1. TiNb$_2$Ru$_3$ (P4/mmm, no. 123): HSE energy of formation -0.5 eV/atom
2. CuPS$_3$ (P4$_2$/mnm, no. 136): r²SCAN+D4 lowest optical phonon at the zone centre (negative if imaginary) 43.52 cm⁻¹, mean electronic relative permittivity 6.671, long-wavelength refractive index (mean over directions) 2.583
3. TaAu4 (C2/m): WC density of states within about 0.4 eV of the Fermi level 0.650 states/eV per atom
4. ScPdCoIn (F$\bar{4}$3m, no. 216): PET-OMat-S (machine-learned potential) (remark: without LO-TO splitting) top optical phonon 222 cm-1
5. InSe (C2/m), -1.5% biaxial strain in the (100) plane: r²SCAN+D3(BJ) (remark: doubtful: it relaxed to a cell whose proportions differ from the given one's by over 8%) theoretical band gap 1.2 eV; vs observed: unstrained InSe (phase not stated): band gap 1.26 eV (direct)
6. PtTeSe (P2/m): LDA density of states within about 0.4 eV of the Fermi level 0.353 states/eV per atom
7. AgBiW2O8 (P-1): HSE lowest optical phonon at the zone centre (negative if imaginary) -47.89 cm⁻¹
8. BaYS$_2$F (P4/mmm, no. 123): PET-MAD-S 1.6+D3(BJ) (machine-learned potential) bulk modulus 67 GPa